Relaxed structures from a DFT study of these cases:
- a Si vacancy with added H near the interface of SiO2 on Si(001) (model 2)
- a Si vacancy near the interface of SiO2 on Si(001) (model 2)

They can include metastable forms and reference structures, such as a clean host or a free molecule. Learned potentials proposed many of the starting structures, and made any amorphous part.

A periodic cell (H7O84Si166, charge +1), relaxed in r2SCAN:
257
Lattice="12.1738 0 0 0 12.1738 0 0.0833 -0.0539 29.9199" pbc="T T T"
H 12.117 8.202 0.071
Si 9.056 6.973 0.207
Si 7.007 10.768 0.552
Si 4.099 5.276 0.676
O 7.841 7.955 0.675
Si 0.92 0.425 0.82
O 8.595 5.594 0.922
H 3.505 1.25 1.133
Si 10.043 3.029 1.088
O 3.858 6.826 1.075
Si 11.15 7.778 1.1
Si 4.891 1.779 1.23
Si 0.009 4.119 1.223
O 2.027 11.442 1.164
Si 10.891 11.663 1.263
O 2.962 9.122 1.911
Si 7.301 8.862 1.951
Si 6.127 0.074 2.229
Si 8.717 4.613 2.23
Si 1.113 2.354 2.305
Si 4.718 3.78 2.378
Si 3.524 7.672 2.432
Si 9.902 1.172 2.487
Si 12.036 6.088 2.474
Si 10.975 9.677 2.477
Si 2.491 10.588 2.479
Si 6.721 4.294 3.539
Si 5.572 8.024 3.524
Si 9.015 9.212 3.638
Si 4.335 11.519 3.637
Si 7.912 0.682 3.651
Si 2.936 3.028 3.689
Si 1.776 6.699 3.718
Si 10.252 5.479 3.83
Si 11.624 1.834 3.886
Si 0.609 10.25 3.852
Si 6.111 6.144 4.906
Si 3.654 1.189 4.993
Si 7.288 2.502 5.002
Si 4.925 9.736 5.039
Si 8.472 11.016 5.042
Si 2.37 4.86 5.063
Si 9.62 7.369 5.06
Si 10.947 3.676 5.173
Si 1.204 8.455 5.186
Si 0.016 12.134 5.159
Si 4.271 5.5 6.317
Si 1.87 0.592 6.441
Si 5.466 1.854 6.365
Si 9.086 3.058 6.447
Si 7.835 6.718 6.419
Si 11.483 7.909 6.45
Si 3.087 9.121 6.425
Si 6.688 10.377 6.436
Si 10.301 11.572 6.446
Si 0.595 4.296 6.499
Si 4.858 3.683 7.731
Si 6.074 0.038 7.761
Si 9.691 1.231 7.812
Si 1.224 2.43 7.794
Si 8.475 4.894 7.792
Si 12.124 6.111 7.839
Si 3.662 7.29 7.758
Si 7.261 8.534 7.794
Si 10.92 9.747 7.804
Si 2.471 10.952 7.801
Si 11.555 1.817 9.146
Si 3.047 3.066 9.137
Si 1.822 6.732 9.139
Si 9.095 9.12 9.149
Si 0.609 10.354 9.133
Si 7.861 0.625 9.173
Si 6.654 4.275 9.152
Si 10.299 5.482 9.178
Si 5.439 7.925 9.158
Si 4.28 11.613 9.156
Si 12.179 -0.01 10.515
Si 3.647 1.25 10.535
Si 7.191 2.439 10.545
Si 10.913 3.634 10.507
Si 2.428 4.897 10.486
Si 6.063 6.109 10.519
Si 9.727 7.325 10.535
Si 1.229 8.554 10.523
Si 4.861 9.78 10.502
Si 8.504 10.951 10.496
Si 9.064 2.976 11.835
Si 0.599 4.263 11.82
Si 10.355 11.498 11.85
Si 1.837 0.594 11.889
Si 4.237 5.504 11.886
Si 7.886 6.741 11.874
Si 11.575 7.934 11.888
Si 3.044 9.221 11.885
Si 6.679 10.393 11.858
Si 5.364 1.908 12.016
Si 8.427 4.827 13.125
Si 9.654 1.106 13.172
Si 1.201 2.442 13.171
Si 12.189 6.078 13.193
Si 3.71 7.389 13.17
Si 7.366 8.625 13.237
Si 5.999 -0.008 13.259
Si 11.028 9.746 13.317
Si 2.424 10.98 13.349
Si 4.674 3.772 13.44
Si 11.524 1.744 14.392
Si 10.276 5.393 14.412
Si 1.855 6.859 14.476
Si 7.846 0.503 14.577
Si 6.684 4.292 14.64
Si 5.547 7.982 14.554
Si 9.2 9.174 14.672
Si 4.247 11.575 14.731
Si 2.715 3.172 14.823
Si 0.629 10.386 14.792
H 2.402 5.766 15.332
Si 10.913 3.539 15.706
Si 9.594 7.131 15.795
Si 7.392 2.399 15.868
Si 6.563 6.306 15.895
Si 12.154 0.166 16.002
Si 3.613 1.307 16
Si 1.259 8.459 16.08
Si 4.877 9.672 16.082
Si 8.539 10.979 16.11
Si 0.809 4.194 16.524
O 8.082 6.737 16.46
O 0.425 5.736 17.044
Si 11.691 7.12 17.049
Si 10.122 0.239 17.23
Si 5.557 1.94 17.218
Si 9.354 2.546 17.18
Si 1.802 0.829 17.396
Si 3.341 8.372 17.374
Si 6.768 10.018 17.463
Si 4.943 6.493 17.644
O 5.376 3.352 18.032
H 2.125 11.838 18.254
O 5.94 0.848 18.363
Si 1.512 2.999 18.378
O 9.097 3.309 18.629
O 11.26 7.39 18.609
Si 4.359 4.416 18.669
O 2.91 3.747 18.815
O 10.308 9.879 18.776
O 3.04 8.651 18.975
Si 6.027 11.562 19.041
O 6.008 6.992 19.165
Si 7.184 8.357 19.175
Si 10.611 11.414 19.262
O 8.733 7.867 19.372
Si 10.289 8.397 19.418
O 0.53 3.146 19.666
O 4.572 11.193 19.651
O 12.153 11.575 19.776
Si 8.956 3.081 20.228
O 4.856 4.822 20.171
O 7.078 11.561 20.274
O 8.07 1.767 20.515
H 6.74 8.901 20.477
O 9.681 11.806 20.537
Si 5.334 6.284 20.638
Si 2.938 8.345 20.564
O 2.397 12.112 20.765
O 10.405 2.82 20.865
O 1.433 7.913 20.938
O 10.939 8.579 20.879
Si 8.245 0.233 21.002
O 8.263 4.356 20.954
O 4.073 7.224 20.969
Si 3.714 11.202 21.021
Si 11.996 2.8 21.077
Si 0.811 12.065 21.09
O 3.291 9.683 21.376
O 0.308 1.344 21.555
Si 12.164 7.892 21.696
O 6.454 6.051 21.766
O 11.718 6.35 21.793
O 0.165 3.845 22.245
O 4.616 11.738 22.235
Si 7.382 4.765 22.259
O 0.622 11.018 22.277
H 8.128 0.118 22.455
O 6.517 3.475 22.725
Si 12.032 5.264 22.936
O 12.228 8.657 23.125
O 8.277 5.222 23.526
Si 12.195 10.231 23.538
O 4.939 1.609 23.747
O 1.164 5.785 23.707
Si 4.6 0.036 23.782
O 10.69 10.777 23.781
O 10.833 5.27 24.001
Si 6.089 2.675 24.083
O 3.13 11.916 24.39
Si 9.431 4.797 24.603
O 9.54 3.187 24.738
O 5.706 11.446 24.66
O 7.327 1.879 24.773
O 0.957 10.486 24.838
O 8.192 10.652 24.775
O 5.603 6.376 24.948
O 3.235 5.238 25.022
O 6.294 8.911 24.951
Si 9.711 11.112 25.029
O 5.492 3.769 25.094
O 9.645 0.554 25.233
Si 1.649 5.417 25.194
Si 8.811 1.929 25.44
Si 6.715 10.415 25.366
Si 4.741 5.122 25.512
Si 2.371 10.984 25.47
O 0.97 3.991 25.609
Si 6.032 7.628 25.881
O 3.301 9.721 25.867
O 9.18 5.494 26.044
O 1.263 6.639 26.188
O 10.3 10.193 26.217
O 2.912 2.473 26.55
O 7.368 7.276 26.718
O 0.444 1.575 26.823
Si 1.375 2.925 26.772
O 4.838 7.924 26.927
O 2.127 11.767 26.858
O 8.713 2.238 27.02
O 6.667 10.552 26.996
O 4.731 5.188 27.125
H 3.618 2.652 27.18
Si 8.269 6.053 27.267
Si 3.713 9.018 27.279
O 11.999 8.516 27.493
Si 1.075 7.448 27.584
Si 11.112 9.89 27.572
Si 0.892 0.243 27.669
O 7.301 4.839 27.758
O 11.991 11.225 27.849
O 2.407 8.318 27.921
O 5.428 2.941 28.09
O 1.148 3.711 28.149
Si 5.769 4.533 28.164
O 5.492 0.315 28.269
O 4.397 10.078 28.308
Si 5.815 10.887 28.367
O 9.264 0.169 28.495
Si 8.851 1.736 28.538
O 9.143 6.618 28.515
O 0.905 6.296 28.728
O 9.985 9.805 28.759
Si 5.847 1.694 29.053
O 1.272 0.745 29.166
O 7.441 1.834 29.317
Si 1.303 4.809 29.302
O 9.859 2.666 29.395
O 5.487 5.152 29.621
Si 9.374 11.111 29.585
O 2.874 4.754 29.758

A periodic cell (H7O84Si166, charge +3), relaxed in r2SCAN:
257
Lattice="12.1738 0 0 0 12.1738 0 0.0833 -0.0539 29.9199" pbc="T T T"
H 12.152 8.213 0.084
Si 9.066 6.929 0.165
Si 6.999 10.748 0.539
Si 4.123 5.271 0.668
O 7.876 7.922 0.685
Si 0.932 0.407 0.821
O 8.62 5.559 0.914
Si 10.062 3.001 1.092
O 3.92 6.823 1.099
Si 11.163 7.75 1.073
H 3.517 1.24 1.165
Si 4.907 1.764 1.225
Si 0.025 4.085 1.21
O 2.038 11.425 1.186
Si 10.898 11.642 1.269
Si 7.321 8.847 1.926
O 2.983 9.105 1.954
Si 6.139 0.053 2.223
Si 8.74 4.593 2.229
Si 1.132 2.333 2.304
Si 4.745 3.768 2.369
Si 3.558 7.657 2.443
Si 9.911 1.142 2.498
Si 12.059 6.064 2.452
Si 10.971 9.641 2.462
Si 2.503 10.574 2.493
Si 6.74 4.275 3.544
Si 5.613 8.003 3.563
Si 7.924 0.658 3.663
Si 2.962 3.009 3.679
Si 1.783 6.666 3.73
Si 9.028 9.184 3.668
Si 4.366 11.506 3.658
Si 10.282 5.46 3.829
Si 11.644 1.822 3.885
Si 0.602 10.235 3.867
Si 6.14 6.117 4.923
Si 3.67 1.173 4.998
Si 7.304 2.483 5.008
Si 2.403 4.83 5.065
Si 9.643 7.339 5.064
Si 4.949 9.715 5.052
Si 8.484 10.995 5.053
Si 10.972 3.661 5.175
Si 1.223 8.432 5.18
Si 0.018 12.118 5.165
Si 4.288 5.479 6.335
Si 1.893 0.577 6.447
Si 5.487 1.835 6.374
Si 9.105 3.043 6.447
Si 7.858 6.693 6.445
Si 3.103 9.1 6.444
Si 0.615 4.274 6.503
Si 11.499 7.885 6.47
Si 6.724 10.355 6.472
Si 10.323 11.554 6.471
Si 4.881 3.661 7.74
Si 6.08 0.017 7.77
Si 9.709 1.224 7.816
Si 1.248 2.41 7.797
Si 8.505 4.871 7.804
Si 12.159 6.089 7.844
Si 3.683 7.264 7.773
Si 7.297 8.507 7.825
Si 10.94 9.725 7.819
Si 2.476 10.925 7.806
Si 3.069 3.05 9.143
Si 7.885 0.615 9.173
Si 11.586 1.8 9.152
Si 6.672 4.255 9.16
Si 10.323 5.461 9.185
Si 1.839 6.712 9.157
Si 5.459 7.906 9.177
Si 9.143 9.087 9.193
Si 0.633 10.325 9.157
Si 4.299 11.579 9.17
Si 3.653 1.219 10.522
Si 7.204 2.417 10.547
Si 10.953 3.621 10.508
Si 2.457 4.879 10.499
Si 6.095 6.09 10.529
Si 1.244 8.522 10.55
Si 4.869 9.746 10.532
Si 8.511 10.943 10.489
Si 12.185 12.139 10.52
Si 9.8 7.284 10.584
Si 9.1 2.947 11.817
Si 0.629 4.251 11.843
Si 10.357 11.476 11.85
Si 1.86 0.558 11.885
Si 4.263 5.486 11.897
Si 7.92 6.728 11.879
Si 3.049 9.178 11.916
Si 6.706 10.385 11.865
Si 5.376 1.861 12.007
Si 11.652 7.876 11.98
Si 1.206 2.403 13.149
Si 8.493 4.808 13.099
Si 9.653 1.087 13.173
Si 3.755 7.357 13.219
Si 7.428 8.628 13.239
Si 0.161 6.02 13.332
Si 10.996 9.719 13.315
Si 5.997 12.138 13.28
Si 4.673 3.719 13.411
Si 2.423 10.949 13.354
Si 11.532 1.732 14.384
Si 10.324 5.382 14.433
Si 5.588 8.056 14.531
Si 7.852 0.493 14.592
Si 6.72 4.194 14.552
Si 2.071 6.762 14.724
Si 9.203 9.165 14.739
Si 0.573 10.402 14.735
Si 2.703 3.137 14.808
Si 4.245 11.516 14.75
Si 6.585 6.258 15.639
Si 10.915 3.517 15.708
Si 9.572 7.087 15.843
Si 7.386 2.382 15.892
Si 12.111 0.141 15.991
Si 3.57 1.254 15.981
Si 1.149 8.514 16.029
Si 4.883 9.631 16.154
Si 8.489 10.986 16.153
O 8.011 6.633 16.377
Si 0.82 4.134 16.549
H 5.144 6.057 16.555
Si 3.441 6.155 16.758
O 0.475 5.709 17.021
Si 11.7 7.081 17.058
Si 10.093 0.249 17.23
Si 5.466 2.032 17.177
Si 9.361 2.555 17.196
Si 3.131 8.438 17.35
Si 1.763 0.74 17.385
Si 6.738 10.107 17.583
O 5.166 3.562 17.688
H 2.09 11.73 18.214
O 5.822 1.072 18.439
Si 1.459 2.864 18.419
Si 4.035 4.471 18.408
O 9.187 3.361 18.621
O 11.412 7.389 18.627
O 10.584 9.91 18.652
O 2.87 3.497 18.959
O 3.037 8.664 18.957
Si 5.923 11.744 19.059
Si 10.632 11.433 19.245
O 8.914 7.983 19.262
Si 7.367 8.52 19.363
Si 10.457 8.467 19.375
O 6.332 7.26 19.473
O 0.398 3.001 19.63
O 4.727 5.224 19.635
O 4.455 11.341 19.608
O 12.114 11.751 19.828
Si 8.961 3.125 20.219
O 6.914 11.716 20.332
O 8.161 1.746 20.392
O 9.553 11.636 20.439
Si 5.367 6.431 20.502
Si 2.957 8.394 20.566
H 7.246 9.28 20.62
O 2.339 0.082 20.816
O 11.05 8.694 20.848
O 8.148 4.339 20.897
Si 8.221 0.239 20.965
O 10.363 2.951 20.976
O 4.128 7.355 20.989
O 1.476 7.898 20.958
Si 3.643 11.308 21.011
Si 11.955 2.836 21.123
Si 0.764 -0.013 21.175
O 3.202 9.79 21.316
O 0.219 1.403 21.704
O 6.196 5.816 21.749
Si 12.207 7.937 21.702
O 11.678 6.422 21.789
O 0.251 3.947 22.171
Si 7.258 4.672 22.223
O 4.576 11.781 22.226
O 0.603 11.058 22.311
H 8.186 0.183 22.426
O 6.532 3.302 22.709
Si 11.993 5.313 22.908
O 0.083 8.681 23.14
O 8.164 5.177 23.475
Si 12.178 10.246 23.558
Si 4.554 0.016 23.789
O 4.863 1.59 23.831
O 1.075 5.844 23.751
O 10.662 10.764 23.788
O 10.742 5.214 23.901
Si 6.058 2.617 24.108
O 3.09 11.862 24.39
Si 9.344 4.768 24.528
O 5.671 11.416 24.647
O 9.454 3.161 24.701
O 8.168 10.634 24.774
O 7.262 1.814 24.854
O 5.553 6.382 24.949
O 0.906 10.494 24.886
O 3.195 5.203 24.989
O 6.261 8.897 24.958
Si 9.684 11.098 25.032
O 5.497 3.785 25.059
Si 1.616 5.416 25.195
O 9.619 0.536 25.252
Si 8.772 1.905 25.445
Si 6.689 10.4 25.352
Si 4.704 5.11 25.479
Si 2.339 10.961 25.491
O 0.924 3.997 25.62
Si 5.998 7.617 25.886
O 3.252 9.69 25.903
O 9.132 5.483 25.977
O 1.285 6.628 26.224
O 10.274 10.183 26.231
O 2.889 2.446 26.48
Si 1.367 2.915 26.749
O 7.339 7.265 26.721
O 0.422 1.574 26.847
O 2.119 11.764 26.877
O 8.735 2.237 27.03
O 4.822 7.911 26.958
O 6.648 10.545 26.99
H 3.607 2.612 27.1
O 4.688 5.156 27.101
Si 8.245 6.029 27.218
Si 3.69 8.996 27.306
O 11.995 8.506 27.509
Si 1.071 7.438 27.605
Si 11.108 9.879 27.566
Si 0.877 0.236 27.671
O 7.281 4.816 27.724
O 11.975 11.219 27.867
O 2.397 8.299 27.983
O 5.413 2.922 28.08
Si 5.748 4.517 28.123
O 1.216 3.69 28.15
O 5.478 0.3 28.283
O 4.382 10.065 28.331
Si 5.793 10.874 28.345
O 9.265 0.155 28.513
Si 8.853 1.725 28.536
O 9.129 6.573 28.484
O 0.875 6.279 28.749
O 9.989 9.782 28.773
Si 5.848 1.685 29.038
O 1.268 0.728 29.178
O 7.44 1.819 29.317
Si 1.311 4.797 29.291
O 9.864 2.639 29.413
O 5.483 5.136 29.592
Si 9.375 11.088 29.577
O 2.861 4.778 29.811

A periodic cell (H7O84Si166, net moment 1 μB), relaxed in r2SCAN:
257
Lattice="12.1738 0 0 0 12.1738 0 0.0833 -0.0539 29.9199" pbc="T T T"
H 12.114 8.187 0.08
Si 9.046 6.927 0.192
Si 7.014 10.735 0.566
Si 4.106 5.255 0.674
O 7.843 7.917 0.675
Si 0.922 0.401 0.846
O 8.596 5.555 0.928
Si 10.045 2.997 1.114
O 3.894 6.807 1.08
Si 11.144 7.744 1.097
H 3.515 1.224 1.156
Si 4.903 1.751 1.242
Si 0.009 4.082 1.239
O 2.037 11.419 1.173
Si 10.896 11.633 1.285
O 2.982 9.099 1.915
Si 7.314 8.825 1.959
Si 6.139 0.045 2.241
Si 8.724 4.587 2.248
Si 1.122 2.328 2.328
Si 4.734 3.759 2.379
Si 3.543 7.648 2.438
Si 9.912 1.14 2.513
Si 12.043 6.061 2.476
Si 10.982 9.64 2.487
Si 2.505 10.561 2.486
Si 5.587 7.996 3.538
Si 6.731 4.266 3.557
Si 7.922 0.649 3.671
Si 2.954 3.005 3.699
Si 1.79 6.672 3.718
Si 9.025 9.177 3.652
Si 4.349 11.49 3.652
Si 10.264 5.453 3.841
Si 11.637 1.805 3.91
Si 0.623 10.218 3.859
Si 6.127 6.118 4.924
Si 3.672 1.164 5.005
Si 7.301 2.471 5.022
Si 2.387 4.838 5.071
Si 9.636 7.339 5.078
Si 4.947 9.709 5.056
Si 8.489 10.982 5.06
Si 10.96 3.652 5.19
Si 1.224 8.425 5.194
Si 0.037 12.102 5.175
Si 4.287 5.475 6.334
Si 5.481 1.821 6.387
Si 7.852 6.688 6.439
Si 3.107 9.09 6.438
Si 1.893 0.561 6.457
Si 9.1 3.031 6.466
Si 0.614 4.27 6.51
Si 11.504 7.879 6.463
Si 6.712 10.342 6.46
Si 10.323 11.539 6.463
Si 4.88 3.659 7.747
Si 6.087 0.001 7.782
Si 9.714 1.202 7.826
Si 1.251 2.406 7.804
Si 8.491 4.867 7.815
Si 3.686 7.265 7.779
Si 7.289 8.502 7.825
Si 10.944 9.713 7.823
Si 2.493 10.917 7.818
Si 12.149 6.085 7.853
Si 7.879 0.597 9.181
Si 11.585 1.792 9.154
Si 3.075 3.041 9.152
Si 6.669 4.253 9.178
Si 10.324 5.458 9.191
Si 1.847 6.704 9.158
Si 5.462 7.898 9.188
Si 9.13 9.086 9.181
Si 0.634 10.316 9.153
Si 4.299 11.56 9.187
Si 3.674 1.215 10.538
Si 10.951 3.614 10.514
Si 2.471 4.877 10.506
Si 8.507 10.924 10.507
Si 12.198 12.134 10.519
Si 7.22 2.409 10.556
Si 6.089 6.09 10.556
Si 9.774 7.289 10.574
Si 1.258 8.52 10.554
Si 4.875 9.729 10.56
Si 9.1 2.962 11.834
Si 0.64 4.245 11.828
Si 10.354 11.49 11.842
Si 1.866 0.549 11.883
Si 4.267 5.485 11.933
Si 7.924 6.726 11.902
Si 11.63 7.894 11.943
Si 6.704 10.352 11.901
Si 5.396 1.86 12.018
Si 3.059 9.142 11.955
Si 1.234 2.405 13.143
Si 8.488 4.812 13.133
Si 9.667 1.1 13.178
Si 0.119 6.035 13.264
Si 3.744 7.327 13.299
Si 7.397 8.59 13.293
Si 11.001 9.741 13.296
Si 6.013 12.13 13.29
Si 4.739 3.721 13.43
Si 2.435 10.943 13.36
Si 11.546 1.763 14.372
Si 10.342 5.407 14.413
Si 7.86 0.512 14.598
Si 6.739 4.28 14.625
Si 1.923 6.764 14.695
Si 5.614 7.937 14.65
Si 9.219 9.186 14.722
Si 0.57 10.416 14.734
Si 2.764 3.125 14.772
Si 4.261 11.494 14.759
Si 11.011 3.571 15.694
H 4.504 5.629 15.732
Si 9.67 7.136 15.819
Si 7.417 2.418 15.884
Si 12.134 0.173 15.968
Si 3.615 1.254 15.961
Si 6.656 6.244 15.956
Si 1.153 8.548 16.033
Si 8.524 11.01 16.149
Si 4.909 9.608 16.154
Si 0.933 4.259 16.504
O 8.19 6.674 16.453
Si 3.338 6.019 16.594
O 0.381 5.728 17.125
Si 11.709 7.143 17.082
Si 10.121 0.306 17.21
Si 5.495 2.047 17.167
Si 9.413 2.617 17.156
Si 1.781 0.798 17.348
Si 3.18 8.338 17.259
Si 6.768 10.114 17.569
O 5.176 3.558 17.717
H 2.075 11.817 18.23
O 5.821 1.073 18.437
Si 1.483 2.935 18.359
Si 4.024 4.496 18.366
O 9.22 3.413 18.6
O 11.391 7.469 18.652
O 10.566 9.987 18.677
O 3.054 8.47 18.895
O 2.886 3.511 18.984
Si 5.948 11.746 19.036
Si 10.641 11.517 19.238
O 8.919 8.069 19.387
Si 10.462 8.55 19.407
Si 7.357 8.568 19.389
O 6.37 7.271 19.514
O 0.382 3.075 19.553
O 4.707 5.267 19.601
O 4.488 11.31 19.599
O 12.124 11.797 19.855
Si 8.983 3.154 20.181
O 6.919 11.754 20.335
O 8.126 1.809 20.353
O 9.571 11.735 20.447
Si 5.375 6.431 20.49
Si 2.957 8.324 20.506
H 7.158 9.333 20.636
O 2.382 0.094 20.815
Si 8.216 0.31 20.942
O 10.375 2.901 20.945
O 8.214 4.375 20.91
O 1.488 7.814 20.949
O 11.114 8.795 20.861
Si 11.976 2.893 21.049
O 4.157 7.361 21.028
Si 3.645 11.264 20.973
Si 0.804 0.051 21.168
O 3.121 9.763 21.201
O 0.324 1.502 21.665
O 6.189 5.778 21.739
Si 0.061 7.982 21.7
O 11.602 6.512 21.851
O 0.221 4.036 22.09
Si 7.28 4.668 22.21
O 4.563 11.645 22.239
H 8.182 0.279 22.406
O 0.619 11.18 22.358
O 6.586 3.276 22.689
Si 11.96 5.353 22.9
O 0.18 8.75 23.125
O 8.151 5.18 23.491
Si 12.211 10.303 23.562
O 4.906 1.539 23.739
Si 4.573 -0.032 23.771
O 1.048 5.853 23.755
O 10.673 10.76 23.796
O 10.729 5.194 23.913
Si 6.067 2.592 24.069
O 3.117 11.881 24.422
Si 9.328 4.759 24.541
O 9.435 3.15 24.706
O 5.686 11.392 24.655
O 8.176 10.603 24.782
O 7.247 1.807 24.871
O 5.552 6.354 24.943
O 0.913 10.545 24.91
O 5.446 3.753 24.99
O 3.178 5.215 24.975
O 6.264 8.872 24.967
Si 9.688 11.085 25.038
Si 1.599 5.419 25.194
O 9.604 0.524 25.251
Si 6.697 10.374 25.369
Si 8.761 1.894 25.458
Si 4.688 5.083 25.457
Si 2.353 10.986 25.52
O 0.917 3.993 25.615
Si 5.987 7.588 25.888
O 3.25 9.699 25.918
O 9.122 5.469 25.992
O 1.272 6.624 26.229
O 10.283 10.177 26.236
O 2.891 2.497 26.485
O 7.319 7.236 26.732
O 0.429 1.568 26.844
Si 1.355 2.922 26.76
O 4.795 7.883 26.939
O 2.143 11.785 26.908
O 8.74 2.228 27.038
O 6.655 10.518 27.001
H 3.587 2.575 27.146
O 4.686 5.112 27.076
Si 8.231 6.005 27.241
Si 3.689 8.987 27.315
O 11.991 8.501 27.511
Si 1.062 7.429 27.62
Si 11.107 9.877 27.582
Si 0.882 0.24 27.694
O 7.264 4.784 27.718
O 11.99 11.211 27.858
O 2.391 8.295 27.983
O 5.397 2.888 28.078
Si 5.73 4.483 28.123
O 1.171 3.693 28.153
O 5.487 0.274 28.287
O 4.399 10.037 28.337
Si 5.817 10.847 28.38
O 9.262 0.15 28.517
O 9.109 6.554 28.501
Si 8.852 1.718 28.553
O 0.875 6.269 28.755
O 9.987 9.788 28.776
Si 5.839 1.661 29.056
O 1.251 0.74 29.194
O 7.431 1.819 29.312
Si 1.292 4.783 29.318
O 9.854 2.641 29.422
O 5.459 5.119 29.577
Si 9.376 11.091 29.605
O 2.855 4.747 29.792
